Sc3MoN4 (space group I-43m) by r2SCAN, for one domain at 0 K → magnitude of the longitudinal piezoelectric coefficient d_33 along c 0.0 pC/N